Computed values

When Mg substituting for Cu in Cu2SnTe3 (Cm) (1 in 10) is calculated with r2SCAN meta-GGA, the unit-cell edge length a is 7.546 Å, the b is 13.05 Å, the lattice parameter c is 4.447 Å, the avg. dopant–NN distance (4 neighbors) is 2.793 Å and the relative change in volume per atom is 2.693 %.

When Cd substituting for Be in BeO (P42/mnm) (1 in 32) is calculated with HSE06 hybrid DFT, the unit-cell edge length a is 4.648 Å, the lattice parameter c is 2.709 Å, the avg. dopant–NN distance (4 neighbors) is 2.055 Å and the relative change in volume per atom is 3.399 %.

When Zn_Al in Al2CS (#115) (1 in every 16 substituted) is calculated with r2SCAN meta-GGA, the unit-cell edge length a is 3.449 Å, the lattice parameter c is 5.118 Å, the avg. dopant–NN distance (2 neighbors) is 2.060 Å and the relative change in volume per atom is 0.398 %.

We ran r2SCAN meta-GGA on Ti substituting for Hf in HfZr2MoN4 (P3m1) (1 in 4) and found that its unit-cell edge length a is 3.074 Å, its lattice parameter c is 11.02 Å, its avg. dopant–NN distance (6 neighbors) is 2.230 Å and its relative change in volume per atom is -1.072 %.